Calculated properties

Co1 Mg2 Zn3(11-20) slab in R-3m
functional: r²SCAN
surface energy γ: 1.3 J/m2

Cu4 Si2 Zr3(21-30) slab in P-62m
functional: r²SCAN
surface energy γ: 2.1 J/m2

As5 K2 Nd1 O15(10-1) slab in Cc
functional: r²SCAN
surface energy γ: 0.5 J/m2

As3 Ge3 Ti10(0001) slab in P-62m
functional: r²SCAN
surface energy γ: 1.6 J/m2

Al1 Na1 Te2(110) slab in I4/mcm
functional: r2SCAN+rVV10
surface energy γ: 0.3 J/m2

Hf3 O8 Si1(001) slab in I-42m
functional: r2SCAN+rVV10
surface energy γ: 1.7 J/m2

Co4 K1 Sb12(100) slab in Im-3
functional: r²SCAN
surface energy γ: 0.8 J/m2

Ir2 Sc7 Te2(031) slab in Imm2
functional: r²SCAN
surface energy γ: 1.0 J/m2